compound & case & functional & remark & ionisation energy (mean of both faces) [eV] \\
\hline
unsupported 5-cation-layer slab model of the brookite TiO₂ (010) surface & hkl relative to a 9.2 Å × 5.4 Å × 5.1 Å cell, unpassivated & one-shot HSE06 on r2SCAN+rVV10 orbitals and geometries & not checked against measurements; the k-mesh can miss a band edge & 8.32 \\